DFT results

| crystal | case | theory | remark | anion VDE [eV] |
|---|---|---|---|---|
| gaseous FeCp | name: (cyclopentadienyl)iron | PBE0-D3(BJ)//ωB97X-D3(BJ) | not checked against measurements | 0.66 |
| gaseous MoBr(CO)2 | name: bromodicarbonylmolybdenum | CCSD(T)//ωB97X-D3(BJ) | not checked against measurements | 2.98 |
| gaseous CF2 | name: difluorocarbene | B2GP-PLYP-D3(BJ)//ωB97X-D3(BJ) | not checked against measurements | 0.86 |
| gaseous RhS2 | name: rhodium disulfide | PBE0-D3(BJ)//ωB97X-D3(BJ) | not checked against measurements; a ground state's spin is unsure; lacks the spin-orbit correction | 2.84 |
| gaseous ZrF(OH) | name: fluoro(hydroxo)zirconium | PBE0-D3(BJ)//ωB97X-D3(BJ) | not checked against measurements | 0.75 |
| gaseous BMe(PH3) | name: methyl(phosphine)boron | ωB97M-V//ωB97X-D3(BJ) | not checked against measurements | 0.43 |
| gaseous C2F5I | name: pentafluoroiodoethane | B2GP-PLYP-D3(BJ)//ωB97X-D3(BJ) | not checked against measurements; spin-contaminated | 3.06 |
| gaseous WI | name: tungsten monoiodide | B2GP-PLYP-D3(BJ)//ωB97X-D3(BJ) | not checked against measurements; includes a large, rough spin-orbit shift; a ground state's spin is unsure; probably a little low, as the bonds to iodine come out too short | 1.66 |